Ga2S3 [Imm2], O on S's site, site 2a at 0 0 0.24 | HSE06 | (0/+) CTL above the VBM: 0.14 eV | (0/+) CTL below the CBM: 2.44 eV
orthorhombic BiAg2SbSe4 [Imma, no. 74], antisite bismuth on the silver sublattice, 4a (0, 0, 0) | HSE06 (remark: further charges may be stable) | (+/2+) CTL above the VBM: 0.66 eV | (+/2+) CTL below the CBM: 0.00 eV | (0/+) CTL above the VBM: 0.66 eV | (0/+) CTL below the CBM: 0.00 eV
orthorhombic TaCuRb2Se4 [Fddd, no. 70], rubidium vacancy | r2SCAN+rVV10 with HSE06 band edges (remark: further charges may be stable) | (-/0) CTL above the VBM: 0.64 eV | (-/0) CTL below the CBM: 2.27 eV
Cu2HgSiSe4 [Pmn21], interstitial H | r2SCAN with HSE06 band edges | (-/+) CTL above the VBM: 0.77 eV | (-/+) CTL below the CBM: 0.28 eV
monoclinic HfO2 [P21/c], Mg on Hf's site next to interstitial Li | PBE0 (remark: at or just beyond a band edge in HSE06) | (2-/-) CTL above the VBM: 6.21 eV | (2-/-) CTL below the CBM: 0.24 eV
Cu3Ga3SiSe8 [P-4], Sm on Cu's site, site 1a at 0 0 0 | HSE06 (remark: further charges may be stable; 4f levels left out) | (0/2+) CTL above the VBM: 1.58 eV | (0/2+) CTL below the CBM: 0.40 eV
rutile GeO2 [P42/mnm, no. 136], fluorine-vacancy pair (F(O)–V(Ge)) | HSE06 (remark: F_O–v_Ge(+2) can rearrange into a lower defect; the host may rearrange around F_O–v_Ge(+2); a lower state of F_O–v_Ge(+2) may be missing; F_O–v_Ge(+1) can rearrange into a lower defect; the host may rearrange around F_O–v_Ge(+1); F_O–v_Ge can rearrange into a lower defect) | (+/2+) CTL above the VBM: 0.52 eV | (+/2+) CTL below the CBM: 3.22 eV
cubic Y2O3 [Ia-3, no. 206], germanium replacing yttrium | r2SCAN (remark: some electrons of Ge_Y(-2) may be the host's own) | (2-/-) CTL above the VBM: 4.32 eV
NaW2O5(AsO4) [P212121], O vacancy, site 4a at 0.1 0.75 0.2 | r2SCAN with HSE06 band edges (remark: further charges may be stable) | (0/2+) CTL above the VBM: 2.37 eV | (0/2+) CTL below the CBM: 0.85 eV
low quartz (SiO2), arsenic-carbon pair (As(Si)–C(O)) | HSE06 (remark: As_Si–C_O can rearrange into a lower defect) | (-/0) CTL above the VBM: 5.26 eV | (-/0) CTL below the CBM: 2.52 eV
ScVO4 [Cmcm], Cl on O's site, site 8f at 0 0.24 0.04 | HSE06 | (0/+) CTL above the VBM: 2.90 eV | (0/+) CTL below the CBM: 1.73 eV
tetragonal NaCsTe [P4/nmm, no. 129], hydrogen at an interstitial site | r2SCAN+rVV10 with HSE06 band edges | (-/+) CTL above the VBM: 1.48 eV | (-/+) CTL below the CBM: 1.42 eV